Computed values

compound & case & method & remark & vertical charge transition level (charge +1 to 0) above the valence-band maximum of 4H-SiC [eV] & relaxation energy after the vertical transition from charge +1 to 0 [eV] & configuration-coordinate difference ΔQ between the +1 and 0 charge states [amu^½ Å] \\
\hline
an O vacancy near the interface of SiO2 on 4H-SiC(11-20) & 3.9 Å into the amorphous SiO2 from interface 1, at a site bonded to 2 Si & DFT-HSE06 & one site in one model; one charge is only metastable; this method missed its lab check; includes rebonding & 3.41 & 4.86 & 10.1 \\